Calculated properties

Within r2SCAN, O segregated to the Σ3(110) twist grain boundary of bcc Mo (areal solute density 1/0.84 nm⁻²) (remark: this method missed its lab check) is found to have a solute trapping energy at the most stable trap site relative to an interstitial site in bulk Mo, negative if trapped of -1.50 eV.